{"formula": "orthorhombic CsPbBr3", "sg": "Pnma", "case": "+2.4% uniaxial strain along [100]", "xc": "r2SCAN", "remark": "without LO-TO splitting", "top optical phonon [cm-1]": 148}
{"formula": "GaCaSi", "sg": "Pmmm", "case": "lattice parameters set to SrGaSi values", "xc": "r²SCAN+SOC", "density of states within about 0.2 eV of the Fermi level [states/eV per atom]": 0.343}